Calculated properties

compound & symmetry & method & result \\
\hline
CaGeCS & Pmm2 & PET-MAD-S 1.6 (machine-learned potential) & lowest zone-center optical phonon frequency (negative if imaginary) 88.12 cm^-1 \\
WMoS$_{2}$Se$_{2}$ & P3m1 & PBE+D3(BJ) & reciprocal of the direction-averaged inverse hole effective mass 0.808 m_0 \\